monoclinic CsAg3Se2 (No. 12) | r²SCAN + SOC | r²SCAN bandgap including SOC: 0.50 eV
tetragonal Y4Mg3Au (No. 123) | r²SCAN | saturation magnetic polarisation Js: 0.037 T | spin polarization P at the Fermi energy: 2 %